Calculated properties

| formula | symmetry | system | functional | remark | surface energy [J m-2] |
|---|---|---|---|---|---|
| CsZnAs | P-6m2 | (11-20) surface, 6.3 Å film | hybrid DFT (HSE06) | - | 0.31 |
| CdZn<sub>2</sub>S<sub>2</sub>Te | P3m1, No. 156 | (11-20)-oriented surface, 6.1-Å-thick slab | hybrid DFT (HSE06) | - | 0.32 |
| YAgAl<sub>4</sub>Ge<sub>2</sub> | R-3m, No. 166 | (10-10)-oriented surface, 4.9-Å-thick slab | DFT (LDA) | doubtful: it includes the strain energy of another functional's geometry | 1.34 |
| SrRuSn<sub>3</sub> | I4mm, No. 107 | (100)-oriented surface, 7.2-Å-thick slab | DFT (PBEsol) | - | 0.87 |
| TiNb<sub>2</sub>Ru<sub>3</sub> | P4/mmm, No. 123 | (110)-oriented surface, 8.6-Å-thick slab | DFT (r2SCAN) | - | 2.38 |
| Sc<sub>2</sub>AsTe | R-3m, No. 166 | (10-10)-oriented surface, 11.3-Å-thick slab | DFT (r2SCAN) | - | 1.34 |
| MnFe7 | I4/mmm | (100) surface, 3.9 Å film | hybrid DFT (HSE06) | doubtful: it includes the strain energy of another functional's geometry | 2.02 |
| MgBeSe<sub>2</sub> | I-42d, No. 122 | (110)-oriented surface, 8.0-Å-thick slab | MS1 | doubtful: it includes the strain energy of another functional's geometry | 0.48 |
| PtAuSn<sub>4</sub> | P4/mmm, No. 123 | (101)-oriented surface, 7.6-Å-thick slab | DFT (PBEsol) | - | 0.51 |
| VSn<sub>2</sub> | P6<sub>2</sub>22, No. 180 | (0001)-oriented surface, 9.7-Å-thick slab | MACE-MPA-0 (machine-learned potential) | - | 0.57 |
| AgSn<sub>2</sub>Se<sub>3</sub> | Immm, No. 71 | (010)-oriented surface, 11.4-Å-thick slab | DFT (r2SCAN) | - | 0.20 |
| Nb<sub>4</sub>Rh | R-3m, No. 166 | (11-20)-oriented surface, 9.1-Å-thick slab | HISS | doubtful: it includes the strain energy of another functional's geometry | 2.55 |
| YZr<sub>4</sub>Ru<sub>5</sub> | P4/mmm, No. 123 | (110)-oriented surface, 9.2-Å-thick slab | DFT (r2SCAN) | - | 2.21 |
| KAsF<sub>6</sub> | C2/m, No. 12 | (010)-oriented surface, 11.5-Å-thick slab | r²SCAN+D4+SOC | doubtful: it includes the strain energy of another functional's geometry | 0.13 |
| HfTi<sub>2</sub>Al<sub>4</sub> | I4/mmm, No. 139 | (101)-oriented surface, 8.3-Å-thick slab | PET-OMAD-S (machine-learned potential) | - | 1.79 |
| V<sub>4</sub>Cr<sub>3</sub> | Cm, No. 8 | (010)-oriented surface, 7.2-Å-thick slab | MS-PBEl | doubtful: it includes the strain energy of another functional's geometry | 3.24 |
| Fe<sub>4</sub>Co | Fmmm, No. 69 | (010)-oriented surface, 7.9-Å-thick slab | hybrid DFT (HSE06) | doubtful: it includes the strain energy of another functional's geometry | 2.30 |
| Sn<sub>2</sub>HgBi<sub>2</sub> | P-1, No. 2 | (100)-oriented surface, 13.2-Å-thick slab | SCAN+rVV10 | doubtful: it includes the strain energy of another functional's geometry | 0.57 |
| Ti3ZnN | P63/mmc | (10-10) surface, 9.8 Å film | DFT (r2SCAN) | - | 2.13 |
| Al<sub>2</sub>MoO<sub>6</sub> | P4<sub>2</sub>/mnm, No. 136 | (100)-oriented surface, 4.5-Å-thick slab | MACE-MPA-0+D3(BJ) (machine-learned potential) | - | 1.26 |
| hexagonal YH3O3 | P63/m | (0001) surface, 7.0 Å film | hybrid DFT (HSE06) | - | 0.53 |
| CaCoF<sub>4</sub> | I4<sub>1</sub>/a, No. 88 | (101)-oriented surface, 9.4-Å-thick slab | hybrid DFT (HSE06) | - | 0.60 |
| Sn<sub>2</sub>GeSe<sub>3</sub> | P3m1, No. 156 | (11-20)-oriented surface, 6.2-Å-thick slab | HISS | doubtful: it includes the strain energy of another functional's geometry | 0.30 |
| LaCu<sub>2</sub>GaGe | P4/nmm, No. 129 | (100)-oriented surface, 6.3-Å-thick slab | DFT (LDA) | doubtful: it includes the strain energy of another functional's geometry | 1.51 |